ZnPbSn2P3Sb (space group P1)
functional: DFT-LDA
remark: without LO-TO splitting
highest optical phonon frequency at Γ: 338 cm⁻¹

gallium(III) telluride (Ga$_{2}$Te$_{3}$) (space group #109), (001) plane strained biaxially by +1.5%
functional: optPBE-vdW
strain-induced change in total energy: 2.477 meV per atom
mean in-plane normal stress in the tension-positive convention: 0.743 GPa

cesium pentafluoroaluminate (Cs$_{2}$AlF$_{5}$) (space group #123)
functional: HSE
calculated min. direct gap: 7.853 eV

Nb$_{2}$KCsO$_{6}$ (space group #160)
functional: GGA-PBEsol
m$_{e}$*: 1.17 mₑ

AlO (space group I4/mmm)
functional: DFT-LDA
mean atomic volume: 12.5 Å³ per atom

magnesium orthovanadate (Mg$_{3}$V$_{2}$O$_{8}$) (space group #64), under uniaxial strain of +1.2% in the [001] direction
functional: r²SCAN
remark: without LO-TO splitting
highest optical phonon frequency at Γ: 925 cm⁻¹

Ta2W2Ti (space group I4mm)
functional: GGA-PBEsol
elastic tensor component C$_{33}$: 305.8 GPa
elastic tensor component C$_{44}$: 51.80 GPa
Drude ħω_p (rms average over x, y and z): 6.242 eV
free-carrier plasma energy in the ab plane: 6.865 eV
c-axis Drude plasma frequency: 4.755 eV
direction-averaged resistivity scaling figure of merit (ρ$_{0λ}$): 5.839 10⁻¹⁶ Ω m²

SnAl$_{3}$Ca$_{2}$Ge$_{4}$ (space group #8)
functional: HSE
mean atomic volume: 22.8 Å³ per atom

Al$_{2}$BPAs$_{2}$ (space group #156), (0001) plane strained biaxially by +0.5%
functional: r²SCAN
mean atomic volume: 19.3 Å³ per atom

SnCdLi$_{2}$TeSe$_{3}$ (space group #8)
functional: mBJ
calculated electronic band gap: 1.81 eV

FeIr5 (space group Cmmm), +2.4% uniaxial strain along [100], other dimensions held
functional: r²SCAN
avg. NN distance r$_{NN}$: 2.690 Å
minimum first-shell distance around Fe: 2.670 Å
largest Fe–ligand distance in the first coordination shell: 2.751 Å

KRbSeS (space group #156)
functional: HLE17
m$_{e}$*: 0.53 mₑ

Cu$_{2}$Hf (space group #191), (0001) plane strained biaxially by +0.75%
functional: HSEsol
remark: without LO-TO splitting
highest optical phonon frequency at Γ: 227 cm⁻¹

ordered SrAl$_{0.5}$In$_{1.5}$ (space group #8)
functional: TPSS
density of electronic states g(E) within roughly 0.2 eV on either side of the Fermi level: 0.361 states/eV per atom

GaIn$_{3}$AsPSb$_{2}$ (space group #8), (001) plane strained biaxially by -1%
functional: GGA-PBEsol
lowest zone-center optical phonon frequency (negative if imaginary): 32.86 cm⁻¹

In$_{2}$ZnS$_{2}$Te$_{2}$ (space group #1)
functional: optB86b-vdW
remark: doubtful: it includes the strain energy of another functional's geometry
heat of formation: -0.51 eV atom⁻¹

Pd2NiIn4 (space group R-3m)
functional: r²SCAN
remark: doubtful: two programs disagree under PBEsol
mean atomic volume: 20.2 Å³ per atom

GaBr$_{2}$I (space group #194), (11$\bar{2}$0) plane strained biaxially by -1%
functional: GGA-PBEsol
strain-induced change in total energy: 0.292 meV per atom
mean in-plane normal stress in the tension-positive convention: -0.109 GPa

MgAs$_{2}$O$_{6}$ (space group #162), under uniaxial strain of -2.4% in the [11$\bar{2}$0] direction
functional: SevenNet-l3i5 (machine-learned potential)
strain-induced change in total energy: 4.893 meV per atom
σ (uniaxial, tension positive): -6.262 GPa

Mg2PbSe2S (space group C2/m)
functional: revTPSS
mixing energy relative to Mg$_{2}$PbS$_{3}$ and Mg$_{2}$PbSe$_{3}$ in the P$\bar{3}$m1 structure: 3.484 meV per atom

ZrVNiSi3 (space group Amm2)
functional: MS-B86bl
mean atomic volume: 14.5 Å³ per atom

BiLaO$_{4}$ (space group #15)
functional: r2SCAN+D4
m$_{e}$*: 0.43 mₑ

PbSn (space group #123)
functional: GGA-PBEsol
compression modulus: 52 GPa

PbCdAg$_{2}$O$_{4}$ (space group #121)
functional: SevenNet-0 (machine-learned potential)
remark: doubtful: the cell is unstable against strain in DFT
compression modulus: 71 GPa